Simulation summary

Calculations on Nb₅Se₈ (C2/m) with PBEsol yield a modulus of rigidity of 38 GPa and a Young's modulus of 94 GPa.
Calculations on monoclinic DyNbO₄ with r2SCAN yield a modulus of rigidity of 65 GPa and a Young's modulus of 170 GPa.
With r2SCAN, we obtain for LaRh₂B₂ (Fddd) a modulus of rigidity of 50 GPa and a Young's modulus of 137 GPa.
With r2SCAN+rVV10, we obtain for rhombohedral Al4C3 (R-3m) a modulus of rigidity of 124 GPa and a Young's modulus of 301 GPa.
With r2SCAN+rVV10, we obtain for ScNiZn (Pnma) a modulus of rigidity of 35 GPa and a Young's modulus of 95 GPa.
Calculations on Fe₇Co₄Ga (P4/mmm) with r2SCAN yield a modulus of rigidity of 101 GPa and a Young's modulus of 258 GPa.
With r2SCAN+rVV10, we obtain for CaZrGeO₅ (P1̄) a modulus of rigidity of 60 GPa and a Young's modulus of 154 GPa.
With r2SCAN+U+rVV10, we obtain for Ni(OH)F (R3m) a modulus of rigidity of 21 GPa and a Young's modulus of 58 GPa.
With r2SCAN+rVV10, we obtain for CaAg₂Bi₂ (Cmcm) a modulus of rigidity of 19 GPa and a Young's modulus of 49 GPa.
With r2SCAN+rVV10, we obtain for Sr₂WO₅ (Pnma) a modulus of rigidity of 62 GPa and a Young's modulus of 155 GPa.
Calculations on Mg4Te3Se (P-43m) with r2SCAN+rVV10 yield a modulus of rigidity of 14 GPa and a Young's modulus of 38 GPa.
Calculations on CuTaS₃ (Pnma) with r2SCAN+rVV10 yield a modulus of rigidity of 29 GPa and a Young's modulus of 74 GPa.